DFT results

Q: What does r2SCAN+SOC give for a two-dimensional structure of GeSnTe3 (remark: doubtful: the average over energy may be far from the value at the Fermi level itself, and can even change the other way)?
A: The electronic DOS in a window of about ±0.4 eV centered on the Fermi energy is 0.379 states/eV per atom.

Task: estimate the HSE06 result for a (010) slab of AsScTe (about 8 Å thick (on the ordered crystal's own axes), with P for the outermost As).
Answer: E_vac − E_VBM 4.63 eV

Task: estimate the HSE06 result for AsB8P6Sb (Amm2, #38).
Answer: ρ_calc 3.909 g/cc, mean nearest-neighbour distance 1.974 Å, a 6.559 Å, cell parameter along the b axis 6.558 Å, lattice parameter c 9.263 Å and average distance between As and its 4 nearest neighbours 2.071 Å

Q: What does PBEsol give for a (100)-oriented surface of Co4Ir2Pt (Imm2, #44) (3.9 Å film)?
A: The magnetic moment per atom is 1.15 Bohr magnetons per atom.

Task: estimate the PBEsol result for Au2SbSn (R-3m, #166).
Answer: computed energy band gap 0.00 eV

Task: estimate the HSE06 result for a (110)-oriented surface of CoGa5Rh4 (P4/mmm, #123) (8.4 Å film) (remark: doubtful).
Answer: E_vac − E_F 4.66 eV

Q: What does vdW-DF3-opt1 give for GeTe2Y3 (C2/m, #12)?
A: The computed energy band gap is 0.00 eV.

Q: What does vdW-DF give for a (010)-oriented surface of AlPd2Sr (Pmmn, #59) (13.7 Å film)?
A: The E_vac − E_F is 3.30 eV.

Task: estimate the rev-vdW-DF2 result for a C_i^{0} center in CuIr2Zr (P4/mmm, #123) (32-atom cell).
Answer: electronic DOS in a window of about ±0.4 eV centered on the Fermi energy 0.459 states/eV per atom

Task: estimate the HSE06 result for a Ga_Si center (5-fold site) in NiPt4Si3Sr2 (P-4m2, #115) (1 in 12).
Answer: electronic DOS in a window of about ±0.4 eV centered on the Fermi energy 0.423 states/eV per atom

Task: estimate the PBEsol+DMFT result for a S_Mo^{0} center (site 1 of 2) in Mo2S8SnW (P3m1, #156) (36-atom cell).
Answer: largest persistent d-electron local moment in the paramagnet 0.096 μ_B and largest unscreened (instantaneous) d-shell local moment 1.763 μ_B

Task: estimate the r2SCAN result for a (11-20)-oriented surface of Al3InP2Sb2 (R3m, #160) (6.3 Å film).
Answer: γ_surf 0.70 J/m²

Task: estimate the r2SCAN result for a (11-20)-oriented surface of As2Cd2KRb (P-3m1, #164) (11.3 Å film).
Answer: γ_surf 0.48 J/m²

Q: What does r2SCAN give for Ge substituting for As in Zr6FeAs2 (P31m) (1 in 6)?
A: The substitutional energy is 0.94 eV.

Q: What does PBEsol give for a (100)-oriented surface of GeIn2Te6 (C2/c, #15) (12.4 Å film)?
A: The mean nearest-neighbour distance is 2.713 Å, the vertical distance between the film's topmost and bottommost nuclei is 11.26 Å and the smallest interatomic separation is 2.531 Å.

Q: What does HSE06 give for a Vac_Ge^{0} center in Ba4GeP (P4/mmm, #123) (24-atom cell, from the pure elements) (remark: doubtful: it includes the strain energy of another functional's geometry)?
A: The energy of formation is 2.36 eV.

Task: estimate the LDA (VWN) result for Hf3N4U (Pm-3m, #221).
Answer: electronic DOS in a window of about ±0.4 eV centered on the Fermi energy 0.543 states/eV per atom

Task: estimate the r2SCAN+D3(BJ) result for a two-dimensional structure of Nb2S8SnTi (Cm, #8) (1 layer).
Answer: electronic DOS in a window of about ±0.2 eV centered on the Fermi energy 0.391 states/eV per atom

Q: What does AM05 give for a Sn_Mg center in CuMgY (C2/m, #12) (1 in 12) (remark: doubtful: it includes the strain energy of another functional's geometry)?
A: The substitutional energy is -1.12 eV.

Q: What does HSE03 give for a (100) slab of RhRu5Ta6 (about 12 Å thick ({110} on the underlying tetragonal axes), with Fe for the outermost Ru)?
A: The computed energy band gap is 0.00 eV.

Q: What does PBEsol give for Au3TiZn3 (R-3, #148)?
A: The volume per atom is 16.4 Å3/atom.

Task: estimate the r2SCAN result for a (001)-oriented surface of CsI3Yb (Pnma, #62) (4.2 Å film).
Answer: γ_surf 0.22 J/m²

Task: estimate the PBEsol result for a (010)-oriented surface of CoFe4 (Fmmm, #69) (4.0 Å film).
Answer: magnetic moment per atom 2.43 Bohr magnetons per atom

Q: What does EAM (force field) give for AlTa3 (Cmcm, #63) (remark: doubtful: it relaxed to a cell whose proportions differ from the given one's by over 8%)?
A: The volume per atom is 18.3 Å3/atom.